DFT results

According to HSE06 hybrid DFT, RbCuMnTeS (C2221, orthorhombic) (remark: not the ground state) has a mass density of 4.521 g/cm³, an average nearest-neighbor distance ⟨dNN⟩ of 2.734 angstrom, a cell length a of 6.079 angstrom, a lattice constant b of 14.82 angstrom, a c-axis length of 5.930 angstrom and an average distance d_avg from Te to the 4 nearest atoms of 2.744 angstrom.
According to HSE06 hybrid DFT, Be2Zn4TeSe5 (Cm, monoclinic) has a mass density of 5.032 g/cm³, an average nearest-neighbor distance ⟨dNN⟩ of 2.384 angstrom, a cell length a of 20.67 angstrom, a lattice constant b of 3.960 angstrom, a c-axis length of 6.852 angstrom and a lattice parameter β (conventional cell) of 109.3 °.
At the r2SCAN meta-GGA level, Ti2Rh8ZnIn3Ga2 (I4/mmm, tetragonal) shows a mass density of 10.23 g/cm³, an average nearest-neighbor distance ⟨dNN⟩ of 2.647 angstrom, a cell length a of 6.103 angstrom, a c-axis length of 12.79 angstrom, an average distance d_avg from Zn to the 8 nearest atoms of 2.616 angstrom and an average distance d_avg from In to the 8 nearest atoms of 2.710 angstrom.
At the r2SCAN meta-GGA level, Ba2Ge2As3P (C2) shows a mass density of 5.033 g/cm³, an average nearest-neighbor distance ⟨dNN⟩ of 2.606 angstrom, a cell length a of 10.89 angstrom, a lattice constant b of 7.427 angstrom, a c-axis length of 7.387 angstrom and a lattice parameter β (conventional cell) of 131.7 °.
According to HSE06 hybrid DFT, Ba2S5O (C2, monoclinic) has a mass density of 3.280 g/cm³, an average nearest-neighbor distance ⟨dNN⟩ of 2.202 angstrom, a cell length a of 8.221 angstrom, a lattice constant b of 7.294 angstrom, a lattice parameter β (conventional cell) of 89.70 ° and a ⟨dNN⟩ for O of 1.708 angstrom.
According to r2SCAN meta-GGA, Ga4Sb3As (Cm, monoclinic) has a mass density of 5.472 g/cm³, an average nearest-neighbor distance ⟨dNN⟩ of 2.562 angstrom, a cell length a of 15.81 angstrom, a lattice constant b of 4.244 angstrom, a c-axis length of 7.346 angstrom and a lattice parameter β (conventional cell) of 117.7 °.
At the DFT (PBEsol) level, L10 FeNi (P4/mmm) shows a mass density of 8.840 g/cm³, an average nearest-neighbor distance ⟨dNN⟩ of 2.467 angstrom, an average distance d_avg from Ni to the 12 nearest atoms of 2.478 angstrom and an average distance d_avg from Fe to the 12 nearest atoms of 2.478 angstrom. Experimentally, FeNi (tetrataenite, P4/mmm) has a density of 8.275 g/cm³ (calculated from cell).
At the DFT (PBEsol) level, CdZn3Se4 (I-42m, tetragonal) shows a mass density of 5.459 g/cm³, an average nearest-neighbor distance ⟨dNN⟩ of 2.466 angstrom, a cell length a of 5.754 angstrom, a c-axis length of 11.47 angstrom and an average distance d_avg from Zn to the 4 nearest atoms of 2.449 angstrom.